- Mg4CuGa [I422]: HSE06 hybrid DFT elastic constant C33 82.55 GPa, elastic constant C44 29.48 GPa, Poisson's ratio (Hill average) 0.329
- Hf3SSe2Te3 [P3m1]: rVV10 elastic constant C33 41.77 GPa, elastic constant C44 11.35 GPa, Poisson's ratio (Hill average) 0.240
- MoB2 [P63/mmc]: HSE06 hybrid DFT elastic constant C33 761.5 GPa, elastic constant C44 246.0 GPa, Poisson's ratio (Hill average) 0.194, longitudinal speed of sound in a polycrystal 9.571 km/s, transverse speed of sound in a polycrystal 5.900 km/s, elastic Debye temperature 931.8 K; vs experiment: MoB2 (phase not stated): Debye temperature = 534 K (calorimetric, low temperature, acoustic modes only convention, low-temperature heat capacity)
- SrAu2Al3 [P6/mmm]: GGA-PBEsol elastic constant C33 195.1 GPa, elastic constant C44 49.69 GPa, Drude plasma energy (mean over directions) 5.984 eV, Drude plasma energy (in the basal plane) 5.787 eV, Drude plasma energy (along c) 6.359 eV, resistivity times mean free path, ρλ (mean over directions) 13.24 10⁻¹⁶ Ω m²
- Co4Al3Sn [P4/mmm]: HSE06 hybrid DFT elastic constant C33 328.0 GPa, elastic constant C44 48.82 GPa, Poisson's ratio (Hill average) 0.306, longitudinal speed of sound in a polycrystal 6.383 km/s, transverse speed of sound in a polycrystal 3.374 km/s, elastic Debye temperature 490.7 K
- PtPbSbO6 [P312]: GGA-PBEsol elastic constant C33 85.08 GPa, elastic constant C44 50.25 GPa, Poisson's ratio (Hill average) 0.276, longitudinal speed of sound in a polycrystal 4.362 km/s, transverse speed of sound in a polycrystal 2.425 km/s, elastic Debye temperature 337.7 K
- Ti3Mo3AgAl [R3]: GGA-PBEsol elastic constant C33 247.0 GPa, elastic constant C44 78.46 GPa, Poisson's ratio (Hill average) 0.345, longitudinal speed of sound in a polycrystal 5.832 km/s, transverse speed of sound in a polycrystal 2.837 km/s, elastic Debye temperature 380.2 K
- Sr2LaTaO6 [R-3]: CAM-B3LYP elastic constant C33 199.8 GPa, elastic constant C44 46.02 GPa, Poisson's ratio (Hill average) 0.318, longitudinal speed of sound in a polycrystal 5.649 km/s, transverse speed of sound in a polycrystal 2.921 km/s, elastic Debye temperature 391.9 K
- Li2AlO2F [P-3m1]: GGA-PBEsol elastic constant C33 216.7 GPa, elastic constant C44 60.02 GPa, Poisson's ratio (Hill average) 0.208, longitudinal speed of sound in a polycrystal 8.776 km/s, transverse speed of sound in a polycrystal 5.330 km/s, elastic Debye temperature 876.1 K
- ZrAu4 [I4/m]: GGA-PBEsol elastic constant C33 203.7 GPa, elastic constant C44 65.80 GPa, Poisson's ratio (Hill average) 0.382, longitudinal speed of sound in a polycrystal 3.720 km/s, transverse speed of sound in a polycrystal 1.625 km/s, elastic Debye temperature 210.3 K
- TiPd5P [P4/mmm]: GGA-PBEsol elastic constant C33 294.5 GPa, elastic constant C44 70.50 GPa, Poisson's ratio (Hill average) 0.348, longitudinal speed of sound in a polycrystal 5.401 km/s, transverse speed of sound in a polycrystal 2.611 km/s, elastic Debye temperature 357.3 K
- delta1-MoN: GGA-PBEsol elastic constant C33 782.0 GPa, elastic constant C44 131.0 GPa, Poisson's ratio (Hill average) 0.290, longitudinal speed of sound in a polycrystal 8.240 km/s, transverse speed of sound in a polycrystal 4.479 km/s, elastic Debye temperature 692.4 K
- CaZn2In [P4/mmm]: GAM elastic constant C33 52.79 GPa, elastic constant C44 44.54 GPa, Poisson's ratio (Hill average) 0.209, longitudinal speed of sound in a polycrystal 3.799 km/s, transverse speed of sound in a polycrystal 2.304 km/s, elastic Debye temperature 267.2 K
- Ta2Zr2MoP5 [P-6m2]: GGA-PBEsol elastic constant C33 380.0 GPa, elastic constant C44 160.4 GPa, Poisson's ratio (Hill average) 0.260, longitudinal speed of sound in a polycrystal 6.266 km/s, transverse speed of sound in a polycrystal 3.570 km/s, elastic Debye temperature 466.7 K
- HfZrSnC [P-6m2]: GGA-PBEsol elastic constant C33 262.1 GPa, elastic constant C44 101.3 GPa, Poisson's ratio (Hill average) 0.232, longitudinal speed of sound in a polycrystal 5.294 km/s, transverse speed of sound in a polycrystal 3.126 km/s, elastic Debye temperature 398.9 K
- PbGe13 [I-4m2]: GGA-PBEsol elastic constant C33 97.98 GPa, elastic constant C44 45.82 GPa, Poisson's ratio (Hill average) 0.249, longitudinal speed of sound in a polycrystal 4.415 km/s, transverse speed of sound in a polycrystal 2.552 km/s, elastic Debye temperature 292.3 K